Formula, Space group, System, Method, Remark, Ionization energy [eV]
CdBeSSe(11-20) surface, R3m, film 5.8 angstroms in thickness, PBEsol, -, 6.03
ordered MoS1.25Se0.25Te0.5, Cm, "nanosheet, 2-layer", rev-vdW-DF2, doubtful, 4.56